## Sc$_4$Hf$_9$S$_{24}$ (C2/m)
r²SCAN+rVV10 results
formation energy: -1.9 eV per atom

## Zn$_2$Ge$_3$O$_8$ (P4$_3$32)
HSE results
net spin moment: 0.0 μB per atom

## W$_3$Ga (Pmma)
r²SCAN results
formation energy: 0.2 eV per atom

## CsTa2Se4 (P-6m2)
r²SCAN results
surface energy for the energetically favored orientation and termination: 0.18 J/m²
work function Φ for the most stable facet and termination: 2.47 eV